Computed values

crystal  symmetry  case  theory  remark  result
Nb$_{3}$AlN$_{4}$  Pm$\bar{3}$m  -  MACE-MPA-0 (machine-learned potential)  -  formation energy -0.8 eV/atom
Pb$_{3}$Si  P$\bar{4}$m2  -  DFT-PBEsol  without LO-TO splitting  ω$_{max}$(Γ) 265 cm^-1
GaAl$_{3}$N$_{4}$  P$\bar{4}$3m  +1.6% biaxial strain in the (001) plane  DFT-r2SCAN  -  hole effective mass (harmonic mean over directions) 0.623 m0
MgNi$_{2}$O$_{3}$  P$\bar{3}$m1  -1% biaxial strain in the (0001) plane  PET-OMat-S (machine-learned potential)  without LO-TO splitting  ω$_{max}$(Γ) 581 cm^-1
Ga$_{5}$AlP$_{6}$  Cm  -  DFT-PBE  -  hole effective mass (harmonic mean over directions) 0.238 m0
Ca$_{4}$Co$_{6}$O$_{13}$  Fmm2  -  PBE+U  -  a-axis lattice constant 12.80 Å; b-axis length 12.80 Å; cell length c 9.047 Å
LiAgF$_{2}$  Cm  -0.8% uniaxial strain along [100]  PET-MAD-S 1.6 (machine-learned potential)  -  total energy per atom referenced to zero strain 0.133 meV per atom; applied uniaxial stress (σ > 0 for tension) -0.452 GPa
ThGeSe  I4/mmm  on the lattice of ThGeTe  DFT-PBEsol  -  electronic DOS in a window of about ±0.2 eV centered on the Fermi energy 0.192 states/eV per atom